rVV10 run on BiSbSeTe2 (R-3m) finished: average volume per atom = 33.1 Å³/atom